| Compound | Case | Theory | Remark | Thermochemical threshold energy at 0 K [eV] |
|---|---|---|---|---|
| the gas-phase ion-pair formation e⁻ + SiF(NMe2)2 → Si(NMe2)2⁺ + F⁻ + e⁻ | - | CCSD(T)//ωB97X-D3(BJ) | not checked against measurements | 8.82 |
| gas-phase ion-pair formation e⁻ + Mg(SiMe3)2 → Mg(SiMe3)⁺ + SiMe3⁻ + e⁻ | - | PBE0-D3(BJ)//ωB97X-D3(BJ) | not checked against measurements | 7.25 |
| gas-phase dissociative ionization e⁻ + Fe(CO)3(py) → Fe(CO)2(py)⁺ + CO + 2 e⁻ | py: pyridine | r2SCAN-D4//ωB97X-D3(BJ) | not checked against measurements | 8.13 |
| gas-phase dissociative ionization CuF(hfac) + e⁻ → CuF + hfac⁺ (rearranged) + 2 e⁻ | hfac: hexafluoroacetylacetonato | B2GP-PLYP-D3(BJ)//ωB97X-D3(BJ) | not checked against measurements | 12.88 |
| gas-phase dissociative electron attachment e⁻ + Mg(tBu)2 → Mg(tBu)⁻ + tBu | - | ωB97M-V//ωB97X-D3(BJ) | not checked against measurements | 0.97 |
| gas-phase dissociative ionization e⁻ + MgCpCl → MgCl⁺ + Cp + 2 e⁻ | - | PBE0-D3(BJ)//ωB97X-D3(BJ) | not checked against measurements | 11.29 |
| gas-phase dissociative electron attachment e⁻ + TaCl3(OiPr)2 → TaCl2(OiPr)2 + Cl⁻ | - | ωB97M-V//ωB97X-D3(BJ) | not checked against measurements | 0.57 |
| Cr(CO)5⁻ formation from gaseous Cr(CO)5(OH2) by electron-induced dipolar dissociation with loss of H2O⁺ | - | ωB97M-V//ωB97X-D3(BJ) | not checked against measurements | 11.31 |
| the gas-phase dissociative ionization e⁻ + SiEt4 → SiEt3 + C2H5⁺ + 2 e⁻ | - | CCSD(T)//ωB97X-D3(BJ) | not checked against measurements | 11.87 |
| Fe(NO)2⁻ formation from gaseous Fe(CO)(NO)2 by electron-induced dipolar dissociation with loss of CO⁺ | - | PBE0-D3(BJ)//ωB97X-D3(BJ) | not checked against measurements | 13.53 |
| gas-phase dissociative electron attachment e⁻ + CoEt(CO)4 → Co(CO)4 + C2H5⁻ | - | PBE0-D3(BJ)//ωB97X-D3(BJ) | not checked against measurements; the double hybrid and the other functionals disagree | 1.79 |
| the gas-phase dissociative ionization e⁻ + Co(CO)2(NO)(PMe3) → Co(CO)2(NO) + PMe3⁺ + 2 e⁻ | - | r2SCAN-D4//ωB97X-D3(BJ) | not checked against measurements | 9.72 |